First-principles data

| crystal | space group | theory | result |
|---|---|---|---|
| Sc2HfS4 | C2/m | r²SCAN+rVV10 | calculated density 4.86 g/cc; energy relative to competing phases 36 meV per atom; crystal binding energy relative to isolated atoms 5.97 eV/atom; N(EF) 0.32 per eV per atom |
| CdZn2As2 | I41/acd | DFT-HSE06 | calculated minimum direct band gap 0.70 eV |